Computed values

formula & case & functional & remark & Al 2p3/2 XPS peak position on a binding-energy scale zeroed at the adsorbate-free surface's vacuum level and calibrated with one measured line [eV] \\
\hline
bare α-Al2O3(0001) & surface Al atom (bonded to 5 O; 1.2 Å below the adsorbate-free surface's top heavy atom) beside reacted SiI4 (split into I3Si (on Al and O) and I (on Al)), coverage 0.73 per nm² & HSE06 ΔSCF on r2SCAN+rVV10 geometries & its lab check passed, but had no case like this; its calibration, in a metal, may not carry over; other products may be lower & 78.42 \\